First-principles data

Compound & Case & Theory & Remark & Result \\
\hline
Ge-centred dangling bond with O₂Ge back-bonds near the interface of GeO$_{2}$ on Ge(001), model #2 & 1.1 Å into the amorphous GeO2 from interface 1, total charge 0, reaction: Ge• + H2O → Ge-OH + H & HISS & one path at one site in one model; the released atom ends up bonded, not free; an end point may not be fully relaxed; may include a change elsewhere in the stack; more than one step, with one saddle converged; the path dips below its start; not checked against measurements & forward barrier 1.34 eV \\
regular Si-O bond near the interface of HfO2/SiO2 on Si0.75Ge0.25(001) strained to Si & 0.5 Å into the amorphous SiO2 from interface 1, the upper (001) face of Si0.75Ge0.25 against SiO2, total charge 0, reaction: Si-O + H2O → Si-OH + H-O & RPBE & one path at one site in one model; not checked against measurements & forward barrier 2.71 eV \\
N vacancy near the interface of Si$_{3}$N$_{4}$ on the polar faces of Al$_{0.25}$Ga$_{0.75}$N & 5.9 Å into the Al0.25Ga0.75N from interface 2, the N face, (000-1), of Al0.25Ga0.75N against Si3N4, total charge +2, reaction: H in the N vacancy → the vacancy + H on a nearby anion & HSE06 hybrid DFT & one path at one site in one model; not checked against measurements & forward barrier 2.26 eV; reverse barrier 1.95 eV; reaction energy (final less initial state) 0.31 eV \\
O vacancy near the interface of SiO2 on relaxed Si0.25Ge0.75(001) & 0.1 Å into the Si0.25Ge0.75 from interface 1, total charge 0, reaction: Si-Si + H2O → Si-OH + H-Si & HSE06 hybrid DFT & one path at one site in one model; not checked against measurements & forward barrier 2.20 eV; reverse barrier 1.90 eV; reaction energy (final less initial state) 0.30 eV \\
threefold-coordinated Si atom bonded to two O and one Si near the interface of SiO$_{2}$ on Si$_{0.75}$Ge$_{0.25}$(110) strained to the in-plane lattice constant of Si & 1.4 Å into the amorphous SiO2 from interface 1, total charge 0, reaction: Si• + NH3 → Si-NH2 + H & r2SCAN meta-GGA & one path at one site in one model; the released atom ends up bonded, not free; an end point may not be fully relaxed; more than one step, with one saddle converged; not checked against measurements & forward barrier 0.20 eV \\
near-interface Si dangling bond backed by three Si, Si$_{2}$N$_{2}$O on Si(001) & 1.0 Å into the Si from interface 2, total charge 0, reaction: Si-H + HF → Si-F + H2 & HSE06 hybrid DFT & one path at one site in one model; the bonds that change differ from those named; not checked against measurements & forward barrier 1.62 eV; reverse barrier 2.10 eV; reaction energy (final less initial state) -0.48 eV \\
an N dangling bond (backed by two Si) near the interface of Si3N4 on the polar faces of GaN & 2.4 Å into the amorphous Si3N4 from interface 2, the N face, (000-1), of GaN against Si3N4, total charge +1, reaction: N-H + H on an anion → bare N + H2 & HISS & one path at one site in one model; not checked against measurements & forward barrier 3.42 eV \\
O vacancy near the interface of a HfO$_{2}$ and SiO$_{2}$ bilayer on Si(110), HfO$_{2}$ outermost & 0.3 Å into the amorphous SiO2 from interface 1, the upper (110) face of Si against SiO2, total charge 0, reaction: Si-Si + H2 → Si-H + H-Si & RPBE & one path at one site in one model; not checked against measurements & forward barrier 1.26 eV; reverse barrier 2.09 eV; reaction energy (final less initial state) -0.84 eV \\
oxygen vacancy near the a-Al$_{2}$O$_{3}$/a-In$_{3}$GaZn$_{2}$O$_{8}$ interface & 0.6 Å into the amorphous In3GaZn2O8 from interface 2, total charge 0, reaction: the O vacancy + H2 → 2 H on its cations & RPBE & one path at one site in one model; more than one step, with one saddle converged; a lower spin state wasn't relaxed; not checked against measurements & forward barrier 0.52 eV \\
C DB backed by three Si atoms near the interface of SiO$_{2}$ with the polar faces of 4H-SiC, interface model 3 & 0.8 Å into the 4H-SiC from interface 2, the C face, (000-1), of 4H-SiC against SiO2, total charge 0, reaction: C• + H2 → C-H + H & HISS & one path at one site in one model; the same calculation in HSE06 missed its lab check & forward barrier 0.68 eV; reverse barrier 0.66 eV; reaction energy (final less initial state) 0.02 eV \\
ordinary In–O bond in the vicinity of the interface of amorphous HfO$_{2}$ on amorphous In$_{3}$GaZn$_{2}$O$_{8}$ & 2.3 Å into the amorphous In3GaZn2O8 from interface 1, total charge 0, reaction: In-O + H2 → In-H + H-O & HISS & one path at one site in one model; the bonds that change differ from those named; not checked against measurements & forward barrier 1.13 eV; reverse barrier 0.40 eV; reaction energy (final less initial state) 0.73 eV \\
O vacancy near the interface of SiO$_{2}$ on the polar faces of Al$_{0.25}$Ga$_{0.75}$N & 1.0 Å into the amorphous SiO2 from interface 1, the metal face, (0001), of Al0.25Ga0.75N against SiO2, total charge +1, reaction: H in the O vacancy → the vacancy + H on a nearby anion & HSE06 hybrid DFT & one path at one site in one model; not checked against measurements & forward barrier 1.89 eV; reverse barrier 0.16 eV; reaction energy (final less initial state) 1.73 eV \\
gallium dangling bond back-bonded to three nitrogen atoms near the interface of SiO$_{2}$ on polar GaN faces & 0.7 Å into the GaN from interface 1, the Ga face, (0001), of GaN against SiO2, total charge 0, reaction: Ga-H + HF → Ga-F + H2 & RPBE & one path at one site in one model; the H2 is bound to the site; an end point may not be fully relaxed; more than one step, with one saddle converged; not checked against measurements & forward barrier 0.34 eV \\
ordinary Hf–O bond in the vicinity of the interface of amorphous HfO$_{2}$ on amorphous In$_{2}$O$_{3}$ & 2.0 Å into the amorphous HfO2 from interface 1, total charge 0, reaction: among the atoms of Hf-O + HF, a step that breaks O-H and forms O-H & HSE06 hybrid DFT & one path at one site in one model; a more direct path may be much lower; an end point may not be fully relaxed; more than one step, with one saddle converged; not checked against measurements & forward barrier 0.68 eV; reverse barrier 0.19 eV \\
near-interface oxygen vacancy in a-SiO$_{2}$/a-InGaZnO$_{4}$, structural model 2 & 0.5 Å into the amorphous SiO2 from interface 2, total charge +1, reaction: H in the O vacancy → the vacancy + H on a nearby anion & HSE06 hybrid DFT & one path at one site in one model; not checked against measurements & forward barrier 2.69 eV \\
oxygen vacancy near the a-Al$_{2}$O$_{3}$/a-InGa$_{3}$Zn$_{2}$O$_{8}$ interface & 6.7 Å into the amorphous InGa3Zn2O8 from interface 2, total charge 0, reaction: the O vacancy + H2 → 2 H on its cations & r2SCAN meta-GGA & one path at one site in one model; not checked against measurements & forward barrier 1.14 eV; reverse barrier 0.84 eV; reaction energy (final less initial state) 0.31 eV \\